Calculated properties

| Crystal | Symmetry | Case | Functional | Remark | Result |
|---|---|---|---|---|---|
| Ba3Ho4O9 | R32 | - | DFT (r2SCAN) | without LO-TO splitting | top optical phonon 679 cm-1 |
| ZnAs | P-1 | - | DFT (r2SCAN) | - | mean on site force constant (Zn) 88 N/m; mean on site force constant (As) 142 N/m |
| In3GeO6 | Cmc21 | at 300 K | DFT (r2SCAN) | metallic, and in good metals electrons carry most of the heat; the lattice part leaves out scattering by electrons, so may be too high | electronic thermal conductivity by Wiedemann Franz at 300 K 23 W/(m K); lattice thermal conductivity (a) 3.3 W/(m K); lattice thermal conductivity (b) 3.0 W/(m K); lattice thermal conductivity (c) 4.0 W/(m K) |
| Sr6TeSe5 | C2/m | - | r²SCAN+rVV10 | - | rms displacement along one axis at 298 K (Sr) 0.100 Å; rms displacement along one axis at 298 K (Te) 0.096 Å; rms displacement along one axis at 298 K (Se) 0.099 Å |
| AgCu2PSe4 | I-42m | n-type carriers | r²SCAN+SOC | The undoped crystal's own electrons and holes change the coefficient by 10 μV/K or more up to 10¹⁹ per cm³ at 900 K, and the second set's often at heavier doping and lower temperature too. Those values hang on the gap, and on giving electrons and holes the same relaxation time. r2SCAN usually makes a gap too narrow. HSE06 gives these bands a gap of 1.22 eV | highest power factor over relaxation time (300 K) 4.4 ×10¹⁰ W/(m K² s); highest power factor over relaxation time (600 K) 16 ×10¹⁰ W/(m K² s); highest power factor over relaxation time (900 K) 28 ×10¹⁰ W/(m K² s) |
| Mg4MnTe4S | I-4 | - | r²SCAN+rVV10 and HSE06 | - | static permittivity 7.4 |
| ErTaO4 | P2/c | - | DFT (r2SCAN) | - | highest polar longitudinal frequency 833 cm-1 |
| Ca3AsP | P21/c | at 300 K | r²SCAN+rVV10 | - | lattice thermal conductivity 2.3 W/(m K); isotopically pure lattice thermal conductivity 2.3 W/(m K); lattice thermal conductivity in 100 nm grains 1.8 W/(m K); lattice thermal diffusivity 1.6 mm²/s; isochoric heat capacity 1.47 MJ/(m³ K); heat capacity weighted anharmonic linewidth percent of frequency 1.6 |
| La2WN4 | Fddd | holes | r²SCAN+SOC | - | Seebeck coefficient at 300 K (doping 1e+18 per cm³) 652 μV/K; Seebeck coefficient at 300 K (doping 1e+19 per cm³) 454 μV/K; Seebeck coefficient at 300 K (doping 1e+20 per cm³) 266 μV/K; Seebeck coefficient at 300 K (doping 1e+21 per cm³) 122 μV/K |
| BaGeRuO6 | P312 | - | r²SCAN and HSE06 | - | static permittivity 14.9 |
| HfP2 | Pnma | n-type carriers | r²SCAN+SOC | The undoped crystal's own electrons and holes change the coefficient by 10 μV/K or more up to 10²¹ per cm³ at 300 K, up to 10²¹ at 600 K and up to 10²¹ at 900 K, and the second set's often at heavier doping and lower temperature too. Those values hang on the overlap, and on giving electrons and holes the same relaxation time. r2SCAN can close a real gap. HSE06 gives these bands no gap | Seebeck coefficient at 600 K (doping 1e+18 per cm³) -3 μV/K; Seebeck coefficient at 600 K (doping 1e+19 per cm³) -3 μV/K; Seebeck coefficient at 600 K (doping 1e+20 per cm³) -4 μV/K; Seebeck coefficient at 600 K (doping 1e+21 per cm³) -19 μV/K |
| Ba2AlGeP | P21/m | at 600 K | r²SCAN+rVV10 | - | frequency below which heat is carried in 100 nm grains (50%) 46 cm-1; frequency below which heat is carried in 100 nm grains (90%) 116 cm-1 |